Computed values

When substitutional Zn on the Pt site (next to 6 Pt and 6 Sc) in Pt<sub>2</sub>Sc in Fddd (1 in 16) is calculated with r²SCAN, the substitutional energy is 0.9 eV.
We ran SevenNet-0 (machine-learned potential) on substitutional Cu on the Fe site (8-fold site) in SnFe<sub>6</sub>Si in P4/mmm (1 in 24) (remark: doubtful: it relaxed to a cell whose proportions differ from the given one's by over 8%) and found that its substitutional energy is 0.8 eV.
We ran r²SCAN on substitutional Au on the Ag site (site 3 of 3) in Al<sub>3</sub>ZnAg<sub>4</sub>Ca<sub>2</sub> in P-4m2 (1 in 16) and found that its substitutional energy is -1.2 eV.
We ran r²SCAN+D4 on Br substituting for Te (site 4 of 4) in Ga8Te4SeS3 in Pm (1 in 8) and found that its substitutional energy is 0.5 eV.
We ran GGA-PBEsol on substitutional Hg on the In site (site 2 of 2) in AlIn<sub>3</sub>As<sub>2</sub>Sb<sub>2</sub> in Amm2 (1 in 12) and found that its substitutional energy is 0.8 eV.
We ran r²SCAN on substitutional Se on the As site in AlGa<sub>2</sub>PAs<sub>2</sub> in Cm (1 in 10) and found that its substitutional energy is 0.8 eV.
When Al substituting for Fe (site 1 of 2) in alpha-FeMoO4 in C2/m (1 in 4) is calculated with r²SCAN, the substitutional energy is -3.5 eV.
We ran vdW-DF3-opt2 on substitutional Pd on the Al site (site 1 of 2) in D022 Al<sub>3</sub>V (1 in 27) and found that its substitutional energy is 0.2 eV.
When Pd substituting for Se (site 3 of 3) in HfSe3 in P21/m (1 in 24) is calculated with SevenNet-0 (machine-learned potential) (remark: doubtful: it includes the strain energy of another functional's geometry), the substitutional energy is 1.6 eV.
When substitutional Fe on the Cu site in Cu<sub>2</sub>NiBa in R-3m (1 in 16) is calculated with PET-OMat-S (machine-learned potential), the substitutional energy is 0.7 eV.
We ran HSE on a Ge-for-In substitution (Ge_In) in Rb₂KInF₆ in I4/m (1 in 4) (remark: doubtful: it includes the strain energy of another functional's geometry) and found that its substitutional energy is 2.4 eV.
We ran optPBE-vdW on substitutional Pb on the Sb site in Zr<sub>5</sub>Sb<sub>3</sub>As in P6<sub>3</sub>/mcm (1 in 12) (remark: doubtful: it includes the strain energy of another functional's geometry) and found that its substitutional energy is 0.8 eV.
When substitutional Ca on the Y site in AlB2-type YB<sub>2</sub> (1 in 8) is calculated with GGA-PBEsol, the substitutional energy is 1.7 eV.
We ran r²SCAN on substitutional Sn on the As site in a sheet of Co<sub>2</sub>AsTe<sub>2</sub> (1 in 7) and found that its substitutional energy is 0.7 eV.
When Sb substituting for Sn in SnGe5SeTe5 in P1 (1 in 4) is calculated with BLYP (remark: doubtful: it includes the strain energy of another functional's geometry), the substitutional energy is 1.3 eV.
When N substituting for S (site 6 of 6) in NbSnS3Se in P3m1 (1 in 18) is calculated with optB88-vdW (remark: doubtful: it includes the strain energy of another functional's geometry), the substitutional energy is 1.0 eV.
When substitutional Ge on the O site in IrO<sub>2</sub> in Pa-3 (1 in 32) is calculated with GGA-PBEsol, the substitutional energy is 3.8 eV.
When substitutional Ge on the As site (site 3 of 3) in Al<sub>6</sub>As<sub>5</sub>Sb in P-4m2 (1 in 20) is calculated with PET-MAD-S 1.6 (machine-learned potential), the substitutional energy is 1.9 eV.
When substitutional Pt on the Sb site in Sb<sub>2</sub>Se<sub>2</sub>Te in R-3m (1 in 26) is calculated with rVV10, the substitutional energy is 0.6 eV.
When substitutional Cd on the Li site in LiCl in F-43m (1 in 27) is calculated with GGA-PBEsol, the substitutional energy is 3.7 eV.
We ran GGA-PBEsol on substitutional Al on the Ga site (next to 4 Au and 8 Rh) in Ga<sub>2</sub>AuRh<sub>4</sub>Mn in P4/mmm (1 in 8) and found that its substitutional energy is -0.6 eV.
We ran rMS-RPBEl on Lu substituting for Y (6-fold site) in Y7RuI12 in R-3 (1 in 14) (remark: doubtful: it includes the strain energy of another functional's geometry) and found that its substitutional energy is 0.5 eV.
We ran GGA-PBEsol on substitutional In on the Mg site (site 2 of 2) in Rh<sub>4</sub>FeZrMg<sub>2</sub> in P4/mmm (1 in 8) and found that its substitutional energy is -0.2 eV.
We ran r²SCAN+rVV10 on Hg substituting for Cu (site 1 of 2) in Cu3AsS4 in I-42m (1 in 15) and found that its substitutional energy is 1.1 eV.
When substitutional In on the Mg site in IrMg<sub>2</sub>Ca in Cmcm (1 in 16) is calculated with HSE, the substitutional energy is -0.3 eV.
When substitutional C on the S site (4-fold site) in V<sub>3</sub>S<sub>4</sub> in P6<sub>3</sub>/m (1 in 16) is calculated with GGA-PBEsol, the substitutional energy is 3.3 eV.
When substitutional Mg on the Ag site in GaZn<sub>2</sub>AgO<sub>4</sub> in I-42m (1 in 4) is calculated with optB88-vdW (remark: doubtful: it includes the strain energy of another functional's geometry), the substitutional energy is -4.2 eV.
When Zn substituting for Cr (site 2 of 2) in RhCr3S6 in R-3 (1 in 9) is calculated with GGA-PBEsol, the substitutional energy is 1.4 eV.
We ran GGA-PBEsol on an Al-for-Pb substitution (Al_Pb) (next to 2 S and 4 Te) in Pb₆SSeTe₄ in P1 (1 in 18) (remark: doubtful) and found that its substitutional energy is 0.1 eV.
When substitutional Sb on the Sn site in SnPd<sub>2</sub>Sc<sub>2</sub> in P4/mbm (1 in 6) is calculated with GGA-PBEsol (remark: doubtful), the substitutional energy is -0.1 eV.
When substitutional Ag on the vanadium site in A15 AuV<sub>3</sub> in Pm-3n (1 in 24) is calculated with PET-OMat-S (machine-learned potential), the substitutional energy is 1.1 eV.
When substitutional S on the N site (site 3 of 3) in B<sub>3</sub>N<sub>2</sub>P in C222 (1 in 8) is calculated with r²SCAN+D4, the substitutional energy is 3.7 eV.